First-principles data

Crystal & Space group & Case & Theory & Remark & Result \\
\hline
O vacancy with added S near the interface of amorphous Al$_2$O$_3$ on β-Ga$_2$O$_3$($\bar{2}$01) & - & 1.1 Å into the amorphous Al2O3 from interface 1 & HSE & one site in one model; the passivant doesn't stay bonded at the defect; this method missed its lab check & isotropic 33S hyperfine parameter at the most spin-polarized atom in charge state +5 57.0 MHz \\
monoclinic Ga$_2$O$_3$ & - & S atom occupying an O lattice site adjacent to a Be atom occupying a Ga lattice site, charge +3, on the O site with 4 Ga at 1.87 to 2.07 Å and the Ga site with 6 O at 1.94 to 2.07 Å, atom: O with 1 S at 1.59 Å and 1 Ga at 1.92 Å, 1.6 Å from the defect & PBEsol ΔSCF on r2SCAN geometries & such values missed their lab check & O 1s core-level shift relative to the same site in the perfect crystal 2.76 eV; O 1s BE shift referenced to the mean over O sites in the pristine host 2.54 eV \\
ferroelectric LiNbO$_3$ & No. 161 & Er atom occupying a Li lattice site & DD-RSH-CAM & - & photoluminescence linewidth at room temperature for recombination of a valence-band hole with the defect in charge state +1 0.66 eV \\
NiSi2 & Fm-3m & dissolved Fe, rich limits set by the pure elements or spontaneous vacancies, ignoring other compounds & RPBE on r2SCAN geometries & not checked against measurements & Ni-rich equilibrium activation enthalpy of interstitial diffusion, with its most stable site as the zero of energy 3.93 eV; Si-rich equilibrium activation enthalpy of interstitial diffusion, with its most stable site as the zero of energy 4.87 eV \\
interstitial H atom near the interface of Si$_3$N$_4$ with GaN(1$\bar{1}$00) & - & 3.4 Å into the amorphous Si3N4 from interface 2, bonded to 1 N at charge +1, bonded to 1 Si at charge -1, Fermi level at the VBM of GaN, against H2 molecules & HSE & one site in one model; not checked against measurements & ΔE$_f$, charge state -1 4.06 eV \\
V_O near the amorphous-Al$_2$O$_3$/ZnO(11$\bar{2}$0) interface & - & 4.2 Å into the amorphous Al2O3 from interface 1, at a site bonded to 3 Al & HSE & one site in one model; a lower structure may be missing; this method missed its lab check & effective correlation energy U_eff at charge state +1 -1.66 eV \\
fluorinated α-Al2O3(0001), with 10.2 F per nm² & - & top Al atom (originally bonded to 3 F and 3 O) carrying 2 Br (the surface has 2 F fewer), in a rebuilt form of the surface, 1.37 nm² cell & r2SCAN+rVV10 & the surface has many rebuilt forms, and lower ones may exist & outward relaxation of the Al atom 0.03 angstrom \\
extra H atom at an interstitial site near the amorphous HfO$_2$/amorphous In$_2$O$_3$ interface & - & 2.1 Å into the amorphous HfO2 from interface 1, bonded to 1 O at charge +1, bonded to 2 Hf + 1 In at charge -1, Fermi level at the VBM of amorphous In2O3, against H2 molecules & HISS & one site in one model; not checked against measurements & ΔE$_f$, charge state +1 -4.09 eV \\